First-principles data

At the r²SCAN+rVV10 with PBEsol's Born charges and ε∞ level, RP-phase Sr₄Hf₃O₁₀ (stress-free, space group P21/c, the ideal Ruddlesden-Popper cell's axes a ≤ b, single domain at 0 K and fixed strain) (remark: not checked against measurements; the Ruddlesden-Popper cell can't hold tilts that may lower it) shows a permittivity between fields of ±1 MV/cm (along b) of 28.0, a polarization induced by 1 MV/cm (along b) of 2.39 μC/cm² and an energy density stored at 1 MV/cm (along b) of 1.20 J/cm³.
At the r²SCAN+rVV10 with PBEsol's Born charges and ε∞ level, perovskite LaAlO3 ((001) film at -2% biaxial strain, space group I4/mcm, pseudocubic axes a ≤ b, single domain at 0 K and fixed strain) (remark: not checked against measurements) shows a permittivity between fields of ±1 MV/cm (normal to the film) of 28.5, a polarization induced by 1 MV/cm (normal to the film) of 2.43 μC/cm² and an energy density stored at 1 MV/cm (normal to the film) of 1.21 J/cm³.
At the DFT-PBEsol level, perovskite CaTiO3 with 1 Ge for Ti in 8 formula units (stress-free, space group P-1, pseudocubic axes a ≤ b ≤ c, single domain at 0 K and fixed strain) (remark: the same calculation in r2SCAN+rVV10 missed its lab check; r2SCAN+rVV10 overestimates undoped CaTiO3's permittivity) shows a permittivity between fields of ±1 MV/cm (along c) of 148, a polarization induced by 1 MV/cm (along c) of 13.05 μC/cm² and an energy density stored at 1 MV/cm (along c) of 4.85 J/cm³.
According to r²SCAN+rVV10 with PBEsol's Born charges and ε∞, the perovskite compound SrTiO₃ ((110) film at -3% biaxial strain, space group Imm2, pseudocubic axes a ≤ b, single domain at 0 K and fixed strain) (remark: this method missed its lab check; functionals disagree on whether it's polar; seems to include a switch that may be irreversible; the cell is polar, so this may be a frozen ferroelectric's response; omits the quantum motion that keeps real SrTiO3 non-polar) has a permittivity between fields of ±1 MV/cm (normal to the film) of 253, a polarization induced by 1 MV/cm (normal to the film, in the stiffer sense) of 14.03 μC/cm² and an energy density stored at 1 MV/cm (normal to the film, in the stiffer sense) of 5.24 J/cm³.